First-principles data

Within r2SCAN+U, Nb₂Mo₃O₁₄ (Cm) is found to have a mean atomic volume of 14.1 Å^3/atom.